compound; space group; system; functional; remark; result
tetragonal Ca3Pd2Au(110) surface; P4/mmm; slab thickness = 9.9 Å; LDA; doubtful: it includes the strain energy of another functional's geometry; surface energy 0.82 J/m2
tetragonal CoPt5Ni4(110) surface; P4/mmm; slab thickness = 3.8 Å; PBEsol; -; "density of states within about 0.2 eV of the Fermi level 1.631 states/eV per atom; spin polarisation near the Fermi level -48.36 %; largest spin moment on one atom 2.068 μB"
monoclinic MgCd4HgTe6; Cm; P_Te (site 1 of 6), 1 in every 18 substituted; r2SCAN; -; "lattice constant a 15.24 Å; lattice constant b 4.584 Å; lattice constant c 13.07 Å; mean distance from the doped site to its 4 nearest neighbours 2.504 Å; change in volume per atom -1.926 %"
monoclinic Hf2TiGeO8; P2/m; V_O^0 (next to 1 Hf and 2 Ti), periodic cell with 24 atoms; r2SCAN; -; "net spin moment of the cell 2 μB; largest spin moment on one atom 0.483 μB"
rhombohedral SrCu(11-20) surface; R-3m; slab thickness = 8.5 Å; optB88-vdW; doubtful; density of states within about 0.2 eV of the Fermi level 0.480 states/eV per atom
hexagonal Ti2Mn3Si; P63/mmc; -; r2SCAN; -; "density of states within about 0.4 eV of the Fermi level 1.022 states/eV per atom; shear modulus (Hill average) 111.8 GPa; Young's modulus (Hill average) 287.8 GPa; elastic constant C11 390.9 GPa; elastic constant C12 153.4 GPa; elastic constant C13 136.8 GPa"
tetragonal Ta2MnAu9; P4/mmm; -; PBEsol; -; "density of states within about 0.4 eV of the Fermi level 1.110 states/eV per atom; spin polarisation near the Fermi level -15.05 %; largest spin moment on one atom 4.245 μB"
hexagonal ScZrCu4Ga2(11-20) surface; P-6m2; slab thickness = 6.2 Å; r2SCAN; -; theoretical band gap 0.00 eV
orthorhombic BaZn2Al4Ga; Immm; -; r2SCAN; -; formation energy -0.18 eV/atom
tetragonal Pd5Au2Cu; I4/mmm; -; rev-vdW-DF2; doubtful: it includes the strain energy of another functional's geometry; formation energy -0.07 eV/atom
tetragonal Co2PtNi(100) surface; I4/mmm; slab thickness = 5.4 Å; PBEsol+DMFT; -; "largest lasting moment of a d shell in the paramagnet 1.765 μB; largest instantaneous moment of a d shell 1.948 μB"
monoclinic ordered InGaS1.5Se1.5; Cm; V_In^0 (5-fold site), periodic cell with 30 atoms; HSE06+D3(BJ); -; "theoretical widest gap near the Fermi level 1.044 eV; theoretical gap between filled and empty levels 0.000 eV"
rhombohedral Ta2NbIn2Se6; R32; -; PBEsol; without LO-TO splitting; highest zone-center phonon 281 cm-1
NiPdAl2Pb2; P-4m2; -; RPA@r²SCAN; -; energy of mixing from NiAlPb and PdAlPb in the F-43m structure -3.599 meV/atom
rhombohedral Pt3Se4; R-3m; V_Pt^0 (next to 6 Se), in the selenium-rich limit, using a cell of 28 atoms; r²SCAN+rVV10; -; formation energy 2.68 eV
cubic perovskite BaNbO3; Pm-3m; Ge substituting for Nb, 1 in 8; PBEsol+DMFT; -; "largest lasting moment of a d shell in the paramagnet 0.259 μB; largest instantaneous moment of a d shell 1.502 μB"
tetragonal Ag5Al; P4/mmm; V_Ag^0 (site 2 of 3), periodic cell with 24 atoms; mBEEF; -; density of states within about 0.4 eV of the Fermi level 0.290 states/eV per atom
Nb5Fe; C2/m; -; r2SCAN; -; mean distance from Nb to its 8 nearest neighbours 2.814 Å
orthorhombic CoNi3Cu2Al6; Amm2; V_Ni^0 (site 3 of 3), periodic cell with 24 atoms; TM; -; density of states within about 0.4 eV of the Fermi level 0.410 states/eV per atom
tetragonal Au5Ag; P4/mmm; Cu_Ag, 1 in every 4 substituted; HISS; -; density of states within about 0.4 eV of the Fermi level 0.224 states/eV per atom
monoclinic ordered Ge1.5Si3.5C; Cm; S_C (next to 2 Ge and 2 Si), 1 in every 6 substituted; r²SCAN+SOC; -; density of states within about 0.4 eV of the Fermi level 0.111 states/eV per atom
cubic InCr4NiSe8; F-43m; -; HSE06; doubtful; largest spin moment on one atom 3.132 μB
monoclinic ordered GeS0.5Te0.5; Cc; V_S^0, 32-site supercell, all Δμ = 0 relative to the elemental phases; MS1; doubtful: it includes the strain energy of another functional's geometry; formation energy 1.45 eV
trigonal ordered Hg2NI0.75Cl0.25; P-3m1; -; SOGGA; -; formation energy 0.16 eV/atom
Ta3WSe8; Cm; neutral Se vacancy (site 4 of 8), 36-atom cell; optB88-vdW; -; density of states within about 0.4 eV of the Fermi level 0.354 states/eV per atom
monoclinic ordered ZnGeSb0.5P1.5; C2; -; r2SCAN; -; "hole mass (harmonic mean over directions) 0.184 m_e; shear modulus (Hill average) 47.47 GPa; Young's modulus (Hill average) 117.3 GPa; energy of mixing from ZnGeP2 and ZnGeSb2 in the I-42d structure 41.30 meV/atom; Poisson's ratio (Hill average) 0.235; longitudinal speed of sound in a polycrystal 5.417 km/s"
Ir3PtGe4; Pm; Sb substituting for Ge (next to 4 Ir and 2 Pt), 1 in 16; vdW-DF-cx; -; density of states within about 0.4 eV of the Fermi level 0.313 states/eV per atom
trigonal ScIn2Ga3N6; P3m1; Pb_Ga (site 2 of 3), with 16.7% lead; HSE06; -; theoretical gap between filled and empty levels 0.000 eV
Rh2Cu5; C2/c; (001) surface, 10.0 Å film; mBEEF; doubtful: it includes the strain energy of another functional's geometry; surface energy 1.84 J/m2
orthorhombic MgPd5Al2; Fmmm; -; AM05; -; density of states within about 0.4 eV of the Fermi level 0.346 states/eV per atom
orthorhombic Mg8Pd2Sn3; Cmmm; V_Mg^0 (7-fold site), periodic cell with 26 atoms; r2SCAN; -; largest shift of a host atom 0.714 Å
tetragonal Nb2MoGa2(100) surface; P4/mbm; slab thickness = 13.5 Å; r²SCAN+SOC; -; theoretical band gap 0.00 eV